According to SCAN, Al3La2LuSe9 (Cmmm) (pressure: 6 GPa) (remark: doubtful) has a DOS within ~0.4 eV of E_F of 0.102 states/eV per atom.
At the r2SCAN0 level, cubic perovskite cesium strontium trifluoride shows a calculated bandgap energy of 9.67 eV.
According to PBE, Na4AgCl5 (Immm) has an E_form of -1.56 eV/atom.
At the PBE level, Pt3Au (Pm-3m) shows a DOS within ~0.2 eV of E_F of 1.096 states/eV per atom.